Calculated properties

Q: What does RPBE//rev-vdW-DF2 give for N2O* dissociation to N2* + O* at the (0001) surface of cobalt (remark: the reactant is unbound in this method, so this means little)?
A: The forward activation barrier from the adsorbed reactant is 0.06 eV.

Q: What does optB88-vdW//rev-vdW-DF2 give for the reaction Ru(C2H5)Cp(CO)2* → RuCp(CO)2* + C2H5* on Ru(0001) precovered with 3.8 NH per nm² (surface cell area 1.59 nm²) (remark: the same calculation in rev-vdW-DF2 missed its lab check on clean surfaces' barriers)?
A: The forward activation barrier from the adsorbed reactant is 0.80 eV, the transition-state energy relative to the gas-phase reactant is -1.45 eV and the transition-state destabilization relative to the clean surface, both energies referenced to the gas (positive = less stable) is 0.70 eV.

Task: estimate the r2SCAN+rVV10//rev-vdW-DF2 result for the elementary step HCN* → CN* + H* at the Si/Ti-terminated (0001) surface of Ti5Si3 (remark: the same calculation in rev-vdW-DF2 missed its lab check; run without spin, with rev-vdW-DF2's change with spin added; the program warned about an electronic state).
Answer: forward activation barrier from the adsorbed reactant 1.88 eV and transition-state energy relative to the gas-phase reactant -2.55 eV

Task: estimate the r2SCAN+rVV10//rev-vdW-DF2 result for the reaction BH* → B* + H* on Mo(111) (remark: the same calculation in rev-vdW-DF2 missed its lab check).
Answer: forward activation barrier from the adsorbed reactant 0.43 eV